Calculations on intermetallic ZrIrCuSn in F4̄3m, No. 216 with DFT (r2SCAN) yield a mean electron effective mass of 1.20 electron masses.